DFT results

formula & symmetry & system & functional & remark & ¹⁷O Fermi contact term [MHz] & ¹⁷O anisotropic hfi parameter (A∥ − a)/2 [MHz] & ¹⁷O nuclear quadrupole coupling e²Qq/h [MHz] & atomic spin population (Voronoi partitioning) [electrons] \\
\hline
monoclinic HfO2 & P21/c & Nb on Hf's site next to interstitial N, charge +1, spin 1/2, about C1 symmetry, nucleus: O with 4 Hf at 2.13 to 2.29 Å, 2.79 Å from the atom with the most spin & DD-PBE0 on HSE06 geometries & this charge is never the stable one & -5.56 & -2.20 & -0.80 & 0.012 \\